Relaxed structures from a DFT study of interstitial H at the Σ5 (210)[001] symmetric tilt grain boundary in diamond-cubic Si

They can include metastable forms and reference structures, such as a clean host or a free molecule. Learned potentials proposed many of the starting structures, and made any amorphous part.

A periodic cell (HSi144, charge +1), relaxed in r2SCAN:
145
Lattice="8.1664 6.0868 0 -8.1664 6.0868 0 0 0 29.2771" pbc="T T T"
Si -0.925 4.261 0.743
Si 4.52 4.263 0.751
Si 1.799 10.345 0.752
Si -7.702 6.142 1.098
Si -2.258 6.145 1.097
Si 3.19 6.156 1.063
Si 1.739 1.856 1.849
Si 4.46 7.947 1.848
Si -0.992 7.951 1.85
Si 0.364 3.62 2.56
Si -2.358 9.716 2.575
Si 3.089 9.708 2.571
Si -3.676 5.491 2.939
Si 1.748 5.516 2.878
Si 7.217 5.493 2.947
Si -5.033 7.295 3.631
Si 0.406 7.31 3.63
Si 5.849 7.29 3.633
Si -1.008 3.033 4.341
Si -3.728 9.117 4.355
Si 1.732 9.118 4.358
Si 3.097 4.93 4.725
Si -2.358 4.897 4.826
Si 0.376 10.98 4.828
Si -0.989 6.709 5.449
Si -6.392 6.682 5.465
Si 4.473 6.696 5.473
Si 0.362 2.364 6.13
Si -2.329 8.527 6.145
Si 3.122 8.507 6.144
Si 1.537 4.371 6.394
Si -3.693 4.281 6.671
Si -0.957 10.367 6.676
Si -5.07 6.076 7.326
Si 0.335 6.142 7.327
Si 5.825 6.071 7.314
H 2.76 4.098 7.386
Si -0.986 1.798 7.977
Si -3.628 7.82 7.981
Si 1.772 7.892 7.969
Si -2.328 3.665 8.491
Si 0.41 9.748 8.495
Si 3.333 3.569 8.785
Si -6.397 5.468 9.176
Si -0.949 5.453 9.181
Si 4.555 5.521 9.229
Si 0.37 1.163 9.808
Si -2.304 7.252 9.844
Si 3.099 7.275 9.825
Si 1.692 3.032 10.327
Si -3.704 3.051 10.285
Si -0.965 9.134 10.289
Si -5.02 4.869 11.006
Si 0.424 4.886 11.017
Si 5.911 4.874 11.043
Si -3.657 6.666 11.704
Si 1.788 6.68 11.711
Si 7.245 6.688 11.721
Si -2.342 2.462 12.071
Si 3.119 2.456 12.081
Si 0.387 8.55 12.078
Si -0.974 4.226 12.794
Si 4.482 4.23 12.798
Si 1.759 10.314 12.794
Si -7.673 6.03 13.557
Si -2.243 6.028 13.552
Si 3.205 6.028 13.552
Si 1.82 1.83 13.902
Si -0.907 7.912 13.894
Si 4.538 7.913 13.894
Si 0.006 3.209 14.653
Si -2.713 9.293 14.657
Si 2.729 9.293 14.655
Si -1.804 1.829 15.412
Si -4.522 7.918 15.417
Si 0.917 7.915 15.412
Si -3.195 6.029 15.765
Si 2.25 6.031 15.764
Si 7.696 6.033 15.765
Si -4.47 4.23 16.517
Si 0.974 4.232 16.516
Si -1.745 10.32 16.517
Si -3.095 2.467 17.232
Si 2.347 2.468 17.233
Si -0.374 8.554 17.232
Si -7.218 6.683 17.605
Si -1.775 6.683 17.603
Si 3.671 6.683 17.603
Si -5.867 4.877 18.298
Si -0.423 4.877 18.297
Si 5.023 4.878 18.297
Si -1.737 3.057 19.017
Si 3.708 3.058 19.016
Si 0.985 9.144 19.017
Si -0.383 1.193 19.48
Si -3.105 7.28 19.48
Si 2.34 7.28 19.48
Si -4.485 5.483 20.121
Si 0.959 5.484 20.119
Si 6.404 5.483 20.12
Si -3.133 3.671 20.796
Si 2.311 3.671 20.794
Si -0.411 9.757 20.796
Si 0.967 1.804 21.316
Si -1.756 7.891 21.316
Si 3.688 7.891 21.316
Si -5.833 6.087 21.96
Si -0.39 6.087 21.959
Si 5.055 6.087 21.959
Si -1.757 4.284 22.606
Si 3.687 4.283 22.602
Si 0.965 10.371 22.606
Si -0.413 2.417 23.123
Si -3.137 8.503 23.124
Si 2.308 8.503 23.124
Si -4.49 6.691 23.802
Si 0.954 6.692 23.8
Si 6.4 6.692 23.799
Si -3.11 4.894 24.441
Si 2.333 4.893 24.435
Si -0.388 10.981 24.441
Si 0.979 3.03 24.904
Si -1.744 9.118 24.904
Si 3.701 9.117 24.905
Si -5.875 7.296 25.623
Si -0.433 7.296 25.62
Si 5.016 7.297 25.62
Si -7.228 5.492 26.319
Si -1.784 5.491 26.319
Si 3.663 5.49 26.308
Si -0.385 3.618 26.687
Si -3.107 9.706 26.688
Si 2.337 9.708 26.688
Si -1.758 1.855 27.405
Si -4.48 7.943 27.406
Si 0.96 7.946 27.401
Si 2.236 6.143 28.137
Si -3.208 6.142 28.159
Si 7.681 6.142 28.16
Si -4.543 4.259 28.51
Si 0.905 4.26 28.506
Si -1.82 10.346 28.51
Si -2.731 2.88 29.264
Si 2.714 2.879 29.267
Si -0.009 8.965 29.267

A periodic cell (HSi144, charge +1), relaxed in r2SCAN:
145
Lattice="8.1664 6.0868 0 -8.1664 6.0868 0 0 0 29.2771" pbc="T T T"
Si 4.52 4.246 0.746
Si 1.805 10.336 0.749
Si -0.916 4.247 0.75
Si -7.695 6.134 1.091
Si -2.249 6.132 1.092
Si 3.193 6.134 1.096
Si -0.978 7.931 1.85
Si 4.468 7.934 1.85
Si 1.745 1.847 1.851
Si 0.375 3.612 2.57
Si -2.359 9.689 2.562
Si 3.095 9.695 2.567
Si -3.668 5.477 2.932
Si 1.775 5.482 2.937
Si 7.196 5.483 2.913
Si -5.013 7.283 3.629
Si 0.416 7.283 3.633
Si 5.863 7.294 3.635
Si 1.733 9.102 4.348
Si -0.982 3.026 4.359
Si -3.715 9.111 4.359
Si -2.341 4.896 4.812
Si 3.101 4.888 4.816
Si 0.354 10.96 4.777
Si -6.464 6.681 5.397
Si -0.948 6.679 5.473
Si 4.49 6.672 5.458
Si -2.256 8.543 6.107
Si 3.115 8.463 6.133
Si 0.4 2.417 6.154
Si -3.663 4.212 6.643
Si 1.762 4.279 6.657
Si -0.941 10.408 6.661
Si -5.287 5.788 7.214
Si 0.39 6.079 7.319
Si 5.825 6.097 7.315
H -4.429 7.102 7.436
Si -0.971 1.809 7.965
Si 1.759 7.882 7.968
Si -3.462 8.185 8.079
Si -2.32 3.669 8.501
Si 3.109 3.752 8.518
Si 0.393 9.735 8.486
Si -6.443 5.459 9.221
Si -0.945 5.471 9.161
Si 4.501 5.531 9.185
Si 0.369 1.207 9.809
Si 3.096 7.302 9.823
Si -2.302 7.257 9.876
Si -3.704 3.064 10.288
Si 1.742 3.056 10.291
Si -0.976 9.158 10.298
Si -5.013 4.878 11.014
Si 0.42 4.878 11.004
Si 5.866 4.89 11.008
Si -3.678 6.688 11.722
Si 1.779 6.683 11.699
Si 7.228 6.69 11.702
Si -2.344 2.472 12.072
Si 3.1 2.479 12.078
Si 0.386 8.557 12.079
Si -0.972 4.234 12.79
Si 4.474 4.241 12.792
Si 1.752 10.325 12.796
Si -7.69 6.038 13.546
Si 3.195 6.037 13.545
Si -2.245 6.033 13.551
Si 1.809 1.835 13.894
Si -0.915 7.922 13.891
Si 4.531 7.919 13.89
Si -0.001 3.215 14.653
Si -2.722 9.302 14.652
Si 2.725 9.3 14.654
Si -1.811 1.833 15.409
Si -4.532 7.921 15.41
Si 0.911 7.92 15.408
Si -3.199 6.037 15.763
Si 2.245 6.036 15.759
Si 7.69 6.037 15.76
Si -4.472 4.235 16.516
Si 0.971 4.236 16.514
Si -1.75 10.323 16.514
Si -3.1 2.47 17.23
Si 2.344 2.472 17.231
Si -0.378 8.558 17.23
Si -7.221 6.686 17.6
Si -1.776 6.686 17.602
Si 3.667 6.685 17.6
Si -5.87 4.88 18.296
Si -0.425 4.88 18.296
Si 5.019 4.88 18.295
Si -1.739 3.058 19.014
Si 3.706 3.059 19.015
Si 0.984 9.145 19.014
Si -0.384 1.194 19.478
Si -3.107 7.281 19.479
Si 2.338 7.28 19.478
Si -4.486 5.483 20.119
Si 0.958 5.483 20.119
Si 6.402 5.483 20.118
Si -3.134 3.67 20.794
Si 2.311 3.67 20.795
Si -0.412 9.757 20.794
Si 0.967 1.803 21.314
Si -1.755 7.89 21.315
Si 3.689 7.89 21.314
Si -5.833 6.085 21.959
Si -0.389 6.085 21.959
Si 5.056 6.085 21.959
Si -1.756 4.281 22.604
Si 3.689 4.281 22.605
Si 0.966 10.367 22.603
Si -0.412 2.413 23.123
Si -3.135 8.5 23.124
Si 2.31 8.5 23.123
Si -4.487 6.687 23.799
Si 0.957 6.687 23.8
Si 6.401 6.687 23.799
Si -3.108 4.89 24.439
Si 2.337 4.89 24.44
Si -0.386 10.976 24.439
Si 0.982 3.025 24.904
Si -1.74 9.112 24.905
Si 3.704 9.112 24.904
Si -5.871 7.29 25.621
Si -0.427 7.291 25.623
Si 5.017 7.29 25.622
Si -7.223 5.484 26.316
Si -1.78 5.485 26.317
Si 3.665 5.485 26.319
Si -0.381 3.613 26.687
Si -3.103 9.7 26.689
Si 2.341 9.699 26.688
Si -1.753 1.849 27.403
Si -4.476 7.934 27.403
Si 0.968 7.935 27.405
Si -3.202 6.133 28.156
Si 2.242 6.134 28.159
Si 7.687 6.134 28.154
Si -4.536 4.249 28.509
Si 0.907 4.25 28.508
Si -1.814 10.337 28.511
Si -2.725 2.868 29.266
Si 2.714 2.867 29.263
Si -0.003 8.956 29.267

A periodic cell (HSi144, charge +1), relaxed in r2SCAN:
145
Lattice="8.1664 6.0868 0 -8.1664 6.0868 0 0 0 29.2771" pbc="T T T"
Si 4.534 4.248 0.749
Si -0.912 4.251 0.75
Si 1.808 10.338 0.75
Si -7.693 6.134 1.096
Si -2.246 6.136 1.093
Si 3.206 6.134 1.089
Si 1.748 1.847 1.847
Si -0.972 7.935 1.847
Si 4.472 7.937 1.85
Si 0.381 3.612 2.567
Si -2.342 9.7 2.571
Si 3.099 9.7 2.569
Si -3.663 5.48 2.933
Si 1.788 5.481 2.926
Si 7.223 5.485 2.941
Si -5.021 7.282 3.626
Si 0.442 7.29 3.614
Si 5.868 7.289 3.631
Si -3.719 9.105 4.347
Si -0.978 3.019 4.351
Si 1.739 9.115 4.356
Si -2.338 4.881 4.811
Si 3.112 4.895 4.81
Si 0.379 10.979 4.824
Si -0.94 6.673 5.425
Si -6.4 6.692 5.454
Si 4.489 6.686 5.457
Si 0.399 2.405 6.148
Si -2.265 8.499 6.08
Si 3.125 8.483 6.136
Si 1.7 4.32 6.611
Si -3.674 4.242 6.651
Si -0.959 10.374 6.675
Si -5.086 6.011 7.291
Si 0.36 6.121 7.311
Si 5.824 6.087 7.303
Si -3.457 7.576 7.87
Si -0.971 1.8 7.963
Si 1.757 7.902 7.963
H -4.332 8.859 8.194
Si -2.317 3.664 8.488
Si 0.41 9.764 8.488
Si 2.896 3.99 8.583
Si -6.4 5.485 9.18
Si -0.934 5.455 9.17
Si 4.51 5.569 9.194
Si 0.368 1.188 9.802
Si 3.086 7.33 9.827
Si -2.289 7.247 9.865
Si -3.702 3.084 10.286
Si 1.692 3.055 10.339
Si -0.978 9.158 10.274
Si -5.028 4.888 11.008
Si 0.408 4.896 11.034
Si 5.862 4.88 11.011
Si -3.675 6.683 11.71
Si 1.775 6.7 11.707
Si 7.222 6.688 11.696
Si -2.349 2.472 12.068
Si 3.113 2.48 12.078
Si 0.368 8.568 12.073
Si -0.992 4.24 12.804
Si 4.469 4.249 12.797
Si 1.744 10.328 12.791
Si -7.695 6.041 13.544
Si 3.191 6.046 13.549
Si -2.257 6.044 13.556
Si 1.805 1.839 13.888
Si -0.919 7.927 13.892
Si 4.529 7.927 13.89
Si -0.003 3.219 14.655
Si -2.726 9.307 14.655
Si 2.719 9.306 14.651
Si -1.815 1.839 15.41
Si -4.539 7.929 15.411
Si 0.907 7.927 15.409
Si -3.208 6.045 15.767
Si 2.24 6.043 15.762
Si 7.686 6.042 15.759
Si -4.479 4.241 16.514
Si 0.966 4.242 16.515
Si -1.754 10.33 16.515
Si -3.104 2.477 17.23
Si 2.338 2.478 17.232
Si -0.382 8.564 17.23
Si -7.226 6.691 17.601
Si -1.781 6.693 17.603
Si 3.663 6.692 17.602
Si -5.874 4.885 18.297
Si -0.43 4.886 18.297
Si 5.015 4.886 18.297
Si -1.743 3.064 19.015
Si 3.702 3.064 19.014
Si 0.979 9.151 19.015
Si -0.388 1.199 19.478
Si -3.111 7.286 19.48
Si 2.334 7.286 19.479
Si -4.49 5.488 20.119
Si 0.954 5.488 20.119
Si 6.399 5.488 20.119
Si -3.137 3.675 20.795
Si 2.307 3.675 20.795
Si -0.415 9.762 20.796
Si 0.964 1.807 21.314
Si -1.759 7.894 21.315
Si 3.686 7.894 21.315
Si -5.836 6.09 21.96
Si -0.392 6.09 21.96
Si 5.053 6.09 21.96
Si -1.758 4.285 22.605
Si 3.686 4.285 22.604
Si 0.964 10.372 22.605
Si -0.414 2.417 23.124
Si -3.137 8.504 23.125
Si 2.308 8.504 23.124
Si -4.489 6.69 23.8
Si 0.956 6.691 23.8
Si 6.4 6.691 23.8
Si -3.109 4.893 24.441
Si 2.335 4.893 24.44
Si -0.387 10.98 24.441
Si 0.981 3.028 24.904
Si -1.74 9.115 24.904
Si 3.704 9.115 24.905
Si -5.872 7.293 25.623
Si -0.427 7.293 25.623
Si 5.017 7.294 25.623
Si -7.224 5.487 26.319
Si -1.779 5.487 26.318
Si 3.666 5.487 26.316
Si -0.38 3.615 26.689
Si -3.102 9.702 26.687
Si 2.342 9.702 26.689
Si -1.753 1.85 27.405
Si -4.474 7.937 27.404
Si 0.971 7.936 27.404
Si -3.2 6.136 28.157
Si 2.245 6.135 28.156
Si 7.687 6.136 28.159
Si -4.534 4.252 28.509
Si 0.912 4.251 28.509
Si -1.81 10.337 28.507
Si -2.722 2.873 29.267
Si 2.723 2.87 29.265
Si 0 8.958 29.264

A periodic cell (HSi144, charge +1), relaxed in r2SCAN:
145
Lattice="8.1664 6.0868 0 -8.1664 6.0868 0 0 0 29.2771" pbc="T T T"
Si -0.908 4.261 0.747
Si 4.54 4.258 0.738
Si 1.814 10.349 0.746
Si -7.688 6.146 1.088
Si -2.241 6.146 1.088
Si 3.214 6.144 1.083
Si 1.746 1.861 1.847
Si -0.964 7.944 1.842
Si 4.479 7.946 1.846
Si 0.378 3.625 2.569
Si -2.327 9.718 2.559
Si 3.108 9.711 2.562
Si -3.657 5.494 2.929
Si 1.799 5.486 2.919
Si 7.229 5.508 2.936
Si -5.022 7.288 3.623
Si 0.465 7.3 3.597
Si 5.867 7.305 3.635
Si -3.753 9.142 4.313
Si -0.983 3.036 4.356
Si 1.755 9.126 4.352
Si -2.347 4.899 4.815
Si 3.09 4.924 4.833
Si 0.416 11.009 4.796
Si -0.891 6.653 5.412
Si -6.395 6.721 5.459
Si 4.49 6.706 5.464
Si -2.113 8.606 5.854
Si 0.393 2.422 6.149
Si 3.131 8.513 6.145
Si -3.674 4.282 6.671
Si 1.735 4.289 6.663
Si -0.908 10.442 6.659
Si -5.111 6.033 7.313
Si 0.379 6.103 7.327
Si 5.817 6.098 7.314
H -2.687 8.077 7.254
Si -0.972 1.806 7.969
Si 1.763 7.894 7.964
Si -3.909 7.803 8.247
Si -2.324 3.666 8.496
Si 3.083 3.723 8.51
Si 0.391 9.734 8.496
Si -6.435 5.465 9.191
Si -0.973 5.478 9.168
Si 4.495 5.492 9.176
Si 0.362 1.19 9.815
Si 3.096 7.28 9.812
Si -2.349 7.244 9.915
Si -3.714 3.055 10.282
Si 1.712 3.054 10.3
Si -1.008 9.143 10.286
Si -5.04 4.864 11.011
Si 0.402 4.884 11.007
Si 5.854 4.879 11.01
Si 1.771 6.68 11.693
Si 7.211 6.683 11.701
Si -3.699 6.658 11.763
Si -2.358 2.465 12.07
Si 3.084 2.467 12.081
Si 0.362 8.545 12.066
Si -0.987 4.227 12.792
Si 4.459 4.231 12.792
Si 1.728 10.309 12.79
Si -7.705 6.029 13.543
Si 3.184 6.032 13.542
Si -2.256 6.017 13.578
Si 1.795 1.825 13.897
Si -0.926 7.911 13.89
Si 4.519 7.915 13.889
Si -0.011 3.207 14.653
Si -2.732 9.294 14.651
Si 2.71 9.295 14.651
Si -1.823 1.828 15.408
Si -4.542 7.914 15.411
Si 0.9 7.915 15.408
Si -3.21 6.03 15.781
Si 2.234 6.032 15.757
Si 7.678 6.032 15.758
Si -4.487 4.228 16.516
Si 0.961 4.232 16.512
Si -1.76 10.317 16.512
Si -3.11 2.466 17.23
Si 2.335 2.468 17.23
Si -0.387 8.554 17.229
Si -7.23 6.682 17.598
Si -1.784 6.683 17.61
Si 3.658 6.681 17.598
Si -5.879 4.877 18.297
Si -0.431 4.877 18.297
Si 5.011 4.877 18.294
Si -1.746 3.056 19.012
Si 3.699 3.056 19.013
Si 0.975 9.143 19.013
Si -0.39 1.192 19.477
Si -3.113 7.28 19.483
Si 2.332 7.279 19.477
Si -4.492 5.482 20.118
Si 0.953 5.482 20.118
Si 6.397 5.482 20.116
Si -3.138 3.67 20.793
Si 2.307 3.67 20.794
Si -0.417 9.757 20.794
Si 0.963 1.803 21.312
Si -1.76 7.89 21.315
Si 3.685 7.89 21.311
Si -5.836 6.087 21.958
Si -0.391 6.087 21.958
Si 5.053 6.087 21.957
Si -1.758 4.282 22.602
Si 3.687 4.282 22.602
Si 0.964 10.369 22.602
Si -0.413 2.416 23.121
Si -3.136 8.503 23.124
Si 2.308 8.503 23.121
Si -4.488 6.69 23.798
Si 0.957 6.69 23.797
Si 6.401 6.69 23.797
Si -3.107 4.894 24.438
Si 2.337 4.894 24.437
Si -0.385 10.981 24.438
Si 0.983 3.03 24.901
Si -1.738 9.116 24.902
Si 3.705 9.117 24.9
Si -5.87 7.296 25.62
Si -0.424 7.296 25.62
Si 5.02 7.297 25.619
Si -7.221 5.49 26.314
Si -1.776 5.491 26.314
Si 3.669 5.491 26.312
Si -0.375 3.62 26.686
Si -3.1 9.706 26.684
Si 2.346 9.707 26.685
Si -1.75 1.857 27.4
Si -4.472 7.942 27.401
Si 0.976 7.941 27.401
Si -3.196 6.143 28.153
Si 2.25 6.141 28.152
Si 7.691 6.144 28.152
Si -4.529 4.259 28.505
Si 0.916 4.258 28.506
Si -1.802 10.343 28.5
Si -2.717 2.881 29.262
Si 2.727 2.878 29.264
Si 0.008 8.967 29.26

A periodic cell (HSi144, charge +1), relaxed in r2SCAN:
145
Lattice="8.1664 6.0868 0 -8.1664 6.0868 0 0 0 29.2771" pbc="T T T"
Si -0.908 4.259 0.748
Si 4.539 4.258 0.747
Si 1.815 10.351 0.743
Si -7.685 6.147 1.093
Si -2.241 6.144 1.091
Si 3.209 6.144 1.088
Si 4.477 7.945 1.849
Si -0.963 7.951 1.819
Si 1.757 1.858 1.85
Si 0.386 3.623 2.565
Si -2.328 9.708 2.561
Si 3.109 9.714 2.56
Si -3.661 5.498 2.935
Si 1.791 5.492 2.927
Si 7.232 5.495 2.936
Si -5.02 7.298 3.638
Si 0.45 7.32 3.586
Si 5.875 7.298 3.629
Si -0.976 3.03 4.347
Si -3.684 9.107 4.345
Si 1.751 9.133 4.348
Si -2.329 4.893 4.809
Si 3.14 4.895 4.791
Si 0.384 10.986 4.82
Si -0.971 6.728 5.377
Si -6.401 6.693 5.466
Si 4.505 6.696 5.461
Si 0.396 2.411 6.139
Si 3.168 8.53 6.117
Si -2.311 8.514 6.154
Si 1.816 4.229 6.629
Si -3.675 4.316 6.66
Si -0.962 10.378 6.662
Si 0.616 6.19 7.001
Si -5.074 6.087 7.32
Si 5.831 6.089 7.314
Si -0.957 1.796 7.971
Si -3.697 7.881 7.961
Si 1.817 7.951 7.956
H -0.336 5.867 8.236
Si -2.373 3.61 8.494
Si 3.138 3.672 8.498
Si 0.393 9.759 8.483
Si -6.409 5.476 9.17
Si 4.497 5.479 9.165
Si -1.188 5.375 9.484
Si 0.372 1.181 9.818
Si 3.089 7.248 9.819
Si -2.414 7.324 9.865
Si -3.743 3.032 10.305
Si 1.732 3.041 10.273
Si -0.978 9.14 10.285
Si -5.046 4.87 11.007
Si 5.862 4.872 11
Si 0.439 4.842 11.082
Si -3.715 6.68 11.739
Si 1.767 6.684 11.711
Si 7.216 6.674 11.701
Si -2.358 2.451 12.077
Si 3.07 2.477 12.086
Si 0.365 8.55 12.079
Si -0.999 4.21 12.832
Si 4.466 4.228 12.788
Si 1.736 10.314 12.796
Si -7.705 6.028 13.549
Si 3.191 6.025 13.549
Si -2.265 6.029 13.559
Si 1.788 1.828 13.904
Si -0.925 7.91 13.896
Si 4.52 7.91 13.899
Si -0.018 3.195 14.685
Si -2.732 9.294 14.653
Si 2.713 9.293 14.656
Si -1.828 1.815 15.424
Si -4.544 7.916 15.413
Si 0.902 7.912 15.412
Si -3.211 6.032 15.772
Si 2.236 6.028 15.762
Si 7.682 6.024 15.766
Si -4.483 4.228 16.518
Si 0.965 4.232 16.528
Si -1.759 10.312 16.517
Si -3.112 2.465 17.241
Si 2.338 2.466 17.236
Si -0.384 8.551 17.234
Si -7.228 6.68 17.604
Si -1.784 6.681 17.607
Si 3.658 6.678 17.605
Si -5.875 4.876 18.3
Si -0.432 4.878 18.305
Si 5.014 4.875 18.299
Si -1.744 3.054 19.019
Si 3.702 3.055 19.018
Si 0.978 9.142 19.017
Si -0.388 1.191 19.482
Si -3.11 7.279 19.484
Si 2.332 7.277 19.482
Si -4.489 5.481 20.122
Si 0.954 5.482 20.124
Si 6.399 5.481 20.12
Si -3.136 3.67 20.799
Si 2.308 3.67 20.798
Si -0.414 9.757 20.797
Si 0.965 1.802 21.316
Si -1.757 7.89 21.317
Si 3.687 7.889 21.315
Si -5.833 6.087 21.962
Si -0.39 6.087 21.962
Si 5.055 6.086 21.961
Si -1.755 4.283 22.606
Si 3.688 4.283 22.605
Si 0.966 10.37 22.605
Si -0.411 2.416 23.125
Si -3.134 8.503 23.125
Si 2.311 8.503 23.124
Si -4.485 6.691 23.801
Si 0.959 6.691 23.8
Si 6.403 6.691 23.8
Si -3.104 4.895 24.441
Si 2.338 4.895 24.44
Si -0.383 10.982 24.441
Si 0.985 3.03 24.904
Si -1.737 9.117 24.904
Si 3.709 9.117 24.901
Si -5.867 7.297 25.623
Si -0.423 7.297 25.62
Si 5.021 7.297 25.622
Si -7.219 5.492 26.317
Si -1.774 5.492 26.317
Si 3.669 5.492 26.315
Si -0.374 3.621 26.688
Si -3.099 9.707 26.685
Si 2.35 9.708 26.684
Si -1.748 1.858 27.403
Si -4.47 7.943 27.404
Si 0.98 7.942 27.395
Si -3.194 6.143 28.155
Si 2.249 6.142 28.154
Si 7.694 6.146 28.156
Si -4.526 4.259 28.505
Si 0.917 4.258 28.508
Si -1.807 10.351 28.502
Si 0.009 8.975 29.246
Si -2.716 2.879 29.265
Si 2.729 2.879 29.266

A periodic cell (HSi144, charge +1), relaxed in r2SCAN:
145
Lattice="8.1664 6.0868 0 -8.1664 6.0868 0 0 0 29.2771" pbc="T T T"
Si -0.902 4.26 0.745
Si 4.54 4.265 0.74
Si 1.817 10.348 0.745
Si -7.682 6.146 1.088
Si -2.233 6.146 1.085
Si 3.206 6.148 1.09
Si 1.762 1.866 1.816
Si -0.964 7.947 1.846
Si 4.481 7.946 1.847
Si 0.397 3.623 2.558
Si -2.333 9.715 2.558
Si 3.111 9.711 2.563
Si -3.651 5.493 2.924
Si 1.791 5.497 2.933
Si 7.23 5.5 2.933
Si -4.992 7.321 3.583
Si 0.434 7.3 3.626
Si 5.872 7.3 3.635
Si -0.959 3.022 4.341
Si -3.691 9.135 4.345
Si 1.749 9.119 4.344
Si -2.3 4.897 4.788
Si 3.109 4.901 4.817
Si 0.396 10.982 4.807
Si -6.414 6.73 5.375
Si -0.936 6.698 5.458
Si 4.49 6.694 5.463
Si -2.274 8.531 6.114
Si 3.121 8.5 6.136
Si 0.414 2.43 6.151
Si -3.625 4.231 6.625
Si 1.763 4.293 6.659
Si -0.95 10.404 6.657
Si -4.825 6.192 6.998
Si 0.389 6.091 7.311
Si 5.817 6.088 7.317
Si -0.973 1.796 7.958
Si 1.768 7.885 7.968
Si -3.625 7.953 7.954
H -5.77 5.856 8.234
Si -2.305 3.674 8.495
Si 3.118 3.674 8.48
Si 0.351 9.698 8.492
Si -0.945 5.481 9.162
Si 4.482 5.478 9.168
Si -6.631 5.376 9.482
Si -2.353 7.249 9.816
Si 3.096 7.269 9.815
Si 0.311 1.239 9.861
Si -3.71 3.043 10.27
Si 1.746 3.055 10.282
Si -1.02 9.119 10.302
Si 0.419 4.873 10.998
Si 5.845 4.871 11.004
Si -5.004 4.842 11.08
Si -3.676 6.685 11.708
Si 1.773 6.676 11.698
Si 7.176 6.681 11.736
Si -2.373 2.478 12.083
Si 3.088 2.464 12.076
Si 0.365 8.539 12.075
Si -0.976 4.229 12.785
Si 4.46 4.228 12.794
Si 1.724 10.298 12.829
Si -2.252 6.026 13.546
Si 3.185 6.028 13.546
Si -7.708 6.03 13.556
Si 1.798 1.824 13.893
Si -0.923 7.91 13.897
Si 4.512 7.915 13.901
Si -0.009 3.208 14.65
Si -2.73 9.293 14.653
Si 2.705 9.282 14.682
Si -1.821 1.83 15.41
Si -4.541 7.912 15.409
Si 0.895 7.902 15.422
Si -3.207 6.029 15.76
Si 2.238 6.024 15.763
Si 7.678 6.033 15.769
Si -4.479 4.232 16.525
Si 0.964 4.226 16.514
Si -1.759 10.316 16.515
Si -3.105 2.466 17.234
Si 2.339 2.464 17.232
Si -0.389 8.552 17.238
Si -7.227 6.682 17.605
Si -1.786 6.679 17.602
Si 3.662 6.681 17.601
Si -5.876 4.878 18.302
Si -0.429 4.876 18.296
Si 5.014 4.877 18.298
Si -1.742 3.056 19.016
Si 3.701 3.055 19.014
Si 0.979 9.142 19.016
Si -0.388 1.192 19.481
Si -3.111 7.278 19.479
Si 2.335 7.278 19.479
Si -4.489 5.482 20.121
Si 0.956 5.482 20.117
Si 6.4 5.482 20.119
Si -3.135 3.67 20.795
Si 2.309 3.67 20.795
Si -0.413 9.757 20.796
Si 0.966 1.804 21.314
Si -1.756 7.89 21.313
Si 3.688 7.89 21.313
Si -5.833 6.088 21.96
Si -0.388 6.087 21.958
Si 5.056 6.087 21.959
Si -1.755 4.283 22.602
Si 3.689 4.283 22.602
Si 0.968 10.37 22.603
Si -0.41 2.417 23.122
Si -3.132 8.504 23.121
Si 2.312 8.504 23.122
Si -4.484 6.691 23.797
Si 0.96 6.691 23.797
Si 6.404 6.691 23.798
Si -3.104 4.895 24.437
Si 2.341 4.896 24.438
Si -0.38 10.983 24.438
Si 0.987 3.031 24.901
Si -1.734 9.118 24.898
Si 3.709 9.118 24.901
Si -5.866 7.298 25.617
Si -0.421 7.298 25.619
Si 5.023 7.298 25.62
Si -7.216 5.493 26.314
Si -1.774 5.493 26.312
Si 3.671 5.493 26.314
Si -0.375 3.622 26.683
Si -3.092 9.71 26.681
Si 2.349 9.709 26.685
Si -1.746 1.857 27.401
Si -4.463 7.944 27.392
Si 0.976 7.946 27.4
Si -3.193 6.143 28.152
Si 2.252 6.148 28.154
Si 7.696 6.144 28.153
Si -4.525 4.259 28.505
Si 0.917 4.265 28.499
Si -1.802 10.347 28.502
Si 2.734 2.889 29.243
Si -2.713 2.881 29.264
Si 0.008 8.967 29.262
